When C15 TaCo2 [No. 227] is calculated with r2SCAN meta-GGA, the magnetic moment per atom is 1.0 μB/atom.